{"compound": "amorphous InGaZnO4 bearing 6.9 OH groups per square nanometer", "system": "N atom (in C4H13HfN2O; bonded to 2 C and Hf) of the adsorbed product of the step O-Hf(NMe2)3* + H2O → O-Hf(NMe2)2(OH)* + HNMe2 (earlier: Hf(NMe2)4 binds at O-H and loses NMe2 as HNMe2), at a coverage of 0.86/nm²", "method": "r²SCAN+rVV10", "remark": "one small patch, and a learned potential made the glass; the surface is metastable, as it has a lower form; the product may have lower forms", "bond length d(N-C) [Å]": 1.45, "bond length d(N-Hf) [Å]": 2.05, "perpendicular height above the outermost heavy atom of the adsorbate-free substrate [Å]": 2.0}
{"compound": "hydroxylated (0001) surface of α-Al2O3 with a bridging OH density of 15.3 nm⁻²", "system": "N atom (in a molecule with no bond to the surface; bonded to C and W; one of 2 alike) of intact adsorbed W(NtBu)2(NMe2)2, at a coverage of 0.73/nm²", "method": "r²SCAN+rVV10", "bond length d(N-C) [Å]": 1.44, "bond length d(N-W) [Å]": 1.77, "perpendicular height above the outermost heavy atom of the adsorbate-free substrate [Å]": 4.3}